Computed values

We ran r2SCAN shifted to the HSE06 gap on rhombohedral Hf<sub>3</sub>Ag<sub>2</sub>OF<sub>12</sub> (space group R-3m) and found that its optical absorption edge at 1 μm⁻¹ (direct transitions only) is 6.33 eV, its calculated absorption threshold measured from the band-gap energy is 1.22 eV, its optical absorption edge at 10 μm⁻¹ (direct transitions only) is 7.83 eV, its 589 nm absorption coefficient due to k-conserving transitions is 0.00 per μm and its photovoltaic efficiency limit of a 0.5 μm film from direct optical transitions is 0.0 %.

When orthorhombic intermetallic Mg<sub>3</sub>Au<sub>2</sub>Zn (space group Cmmm) is calculated with r2SCAN, the shortest Mg–Au distance is 2.77 Å and the shortest Mg–Zn distance is 2.83 Å.